Computed values

crystal & symmetry & theory & mean atomic volume [A^3/atom] \\
\hline
tetragonal Mg$_{24}$HgZn$_{7}$O$_{32}$ (magnesium mercury zinc oxide) & P4/mmm & r²SCAN & 9.6 \\
NaNbTe2 & P-6m2 & r2SCAN+rVV10 & 25.3 \\